At the r2SCAN+rVV10 level, Ge₂Si₃C₇ [#38] (under 1 GPa) shows a volume per atom of 13 Å3/atom.
At the PBEsol level, an ultrathin sheet of ScSb₃Se₄Te₂ (in-plane uniaxial ε = +2%, ⊥ shortest lattice translation) shows a hole effective mass (harmonic mean over directions) of 0.505 m₀, an energy difference ΔE with respect to the unstrained lattice of 2.076 meV atom⁻¹ and a uniaxial membrane stress (negative in compression) of 1.197 N/m.
At the v2-sregTM level, PuGa [#123] (remark: not the ground state) shows a density of states within about 0.2 eV of the Fermi energy of 1.808 states/eV per atom, a mean Fermi velocity ⟨vF⟩ of 2.169 10⁵ m/s, a spin polarization near the Fermi level of 70.42 % and a highest spin moment of any atom of 5.323 μ_B.
According to r2SCAN, TlInF₆ [#148] (using the TlGaF₆ cell parameters) has an electron effective mass m* of 0.51 m₀.
At the PBEsol level, Ag₂ZnSiSe₂Te₂ [#5] (remark: doubtful: the gap is so narrow that the bands may be inverted) shows an electron effective mass m* of 0.06 m₀.
According to r2SCAN, Ti2CuAl [Pmmm] (-1.5% biaxial strain in the (001) plane) has a maximum first-shell bond length around aluminum of 2.843 Å and a strain perpendicular to the (001) plane of 1.386 %.
At the PET-MAD-S 1.6 (machine-learned potential) level, Mg₂HfAu₂Ga₂ [#166] shows a volume per atom of 18 Å3/atom.
According to r2SCAN, Pt7Co [I4/mmm] (remark: not the ground state) has a density of states within about 0.4 eV of the Fermi energy of 1.107 states/eV per atom and a highest spin moment of any atom of 2.402 μ_B.
At the HSE06 level, mercuric molybdate (HgMoO₄) [#13] shows a formation energy from the elements of -1.4 eV per atom.
At the r2SCAN level, K₃RhO₄ [#139] shows a formation energy from the elements of -1.3 eV per atom.
According to HSE06, ordered InP₀.₃₇₅Sb₀.₆₂₅ [#21] has a density of states within about 0.4 eV of the Fermi energy of 0.355 states/eV per atom.
At the r2SCAN level, HgZn₄S₂Te₃ [#8] shows a volume per atom of 26 Å3/atom.
At the r2SCAN level, Ni₅Cu₃In₄ [#156] (under 4 GPa) shows a relative change in volume ΔV/V0 of -2.582 %.
According to PBEsol, MnCd2 [P4/mmm] (remark: not the ground state) has a bulk elastic modulus of 62 GPa.
According to PBEsol, ScAg₂GaS₄ [#5] (I4̄ atomic arrangement) has a volume per atom of 22 Å3/atom.
According to LAK, Ga5Al3PSb7 [Pmm2] has a theoretical minimum direct band gap of 0.937 eV.
At the PBEsol level, BaCuTiH₆ [#216] (+1% strain along the [111] axis, no transverse cell relaxation) shows an average distance from each atom to its closest neighbor of 1.945 Å, a smallest first-neighbour distance of hydrogen of 1.836 Å and a maximum first-shell bond length around hydrogen of 1.959 Å.
According to HSE06, Pb₂Cd₂SnS₅ [#107] has a formation energy from the elements of -0.5 eV per atom.
At the r2SCAN+rVV10 level, sulphuryl chloride (SO₂Cl₂) [#43] (remark: doubtful: it includes the strain energy of another functional's geometry) shows a formation energy from the elements of -0.9 eV per atom.
At the N12 level, La₂Pd₄As₃Sb [#115] shows a density of states within about 0.2 eV of the Fermi energy of 0.490 states/eV per atom.
At the PBEsol level, HfTa3Nb4 [Cmmm] shows a volume per atom of 18 Å3/atom.
At the MACE-MPA-0+D3(BJ) (machine-learned potential) level, Sc₂LiAgS₄ [#46] shows a volume per atom of 18 Å3/atom.
At the r2SCAN level, Fe₄Pd₃Ni [#139] (biaxially strained by +1.6% in the (001) plane) shows a total magnetic moment per atom of 1.7 μB per atom.
At the GLLB-SC level, AlSiO3 [P-31m] (+1.5% biaxial strain in the (0001) plane, other dimensions held) (remark: doubtful) shows an electron effective mass m* of 2.41 m₀.
At the LDA level, W2CoPtNi2 [P4mm] shows a total magnetic moment per atom of 0.1 μB per atom.
At the HSE06 level, TiAg [#141] shows a total magnetic moment per atom of 0.9 μB per atom.
At the PET-OMat-S (machine-learned potential) level, MnCo3 [P63/mmc] (remark: doubtful: it relaxed to a cell whose proportions differ from the given one's by over 8%) shows a volume per atom of 10 Å3/atom.
At the PBEsol level, InBPSb [#156] shows a Debye temperature ΘD from the average sound velocity of 352.7 K.
According to r2SCAN, MgZr₄N₅ [#71] has a volume per atom of 12 Å3/atom.
At the mBEEF level, RuTi₂O₆ [#149] (ε_biax = +1.5% in the (0001) plane, all other strains zero) shows a density of states within about 0.2 eV of the Fermi energy of 0.314 states/eV per atom, a spin polarization near the Fermi level of -99.65 % and a highest spin moment of any atom of 1.379 μ_B.
According to PBEsol, V2ReAl [P42/mmc] (remark: doubtful: two programs disagree under PBEsol) has a real part of the complex refractive index at 589 nm of 3.803, an optical extinction coefficient at a wavelength of 589 nm of 3.428 and an optical extinction coefficient at a wavelength of 193 nm of 1.900.
At the PBEsol+DMFT level, Ti₂Ag₃ [#139] (under 10 GPa) shows a largest long-lived d-shell local moment in the paramagnetic state of 0.570 μ_B, a maximum equal-time d-shell moment of 1.763 μ_B and a mass enhancement factor of 1.519.